DFT results

Q: What does r2SCAN+rVV10 give for FeBiSr2Se5 (space group Pnma)?
A: The bulk modulus B is 39 GPa.

Task: estimate the the study of doping limits (r2SCAN+rVV10, against HSE06's band edges) result for Sc2S5O13 (space group P-1).
Answer: E_C − E_F at the n-type doping limit 1.81 eV and p-type doping limit relative to the valence band maximum 2.08 eV

Task: estimate the DFT-r2SCAN result for spinel tricobalt tetraselenide (space group Fd-3m) (remark: the magnetic order is undecided).
Answer: highest magnetic moment on any atom 2.05 μB and saturation magnetization 0.00 T

Task: estimate the DFT-r2SCAN result for potassium ditellurite (space group C2/c).
Answer: atomic volume 19.1 Å³/atom

Q: What does derived from HSE06, and from the study of doping limits (r2SCAN+rVV10, against HSE06's band edges) give for Cu2ZnGeTeSe3 (space group P1)?
A: The energy span from the hole-doping limit to the electron-doping limit is 0.48 eV.

Task: estimate the r2SCAN+rVV10 result for Zn2CaSi2 (space group C2/m).
Answer: atomic volume 17.7 Å³/atom

Task: estimate the DFT-r2SCAN result for a neutral B vacancy in La5B4N9 (space group Pbcm).
Answer: vacancy-induced Δμ_tot 0.00 μB

Task: estimate the DD-RSH-CAM with spin-orbit coupling result for stannite InZn2CuSe4.
Answer: theoretical bandgap difference (lowest direct − fundamental, DD-RSH-CAM) 0.00 eV